Calculated properties

r2SCAN gives spinel ZnFe2O4 in Fd-3m a spin magnetic moment of Fe of 3.89 μB. As measured, it has an ordered moment of 4 μB (for Fe, 4.2 K).
PBE0 gives rocksalt YbS in Fm-3m a formation energy of -2.3 eV/atom. In the lab, YbS (Fm-3m) shows a formation enthalpy of -97.9 kcal/mol (298 K).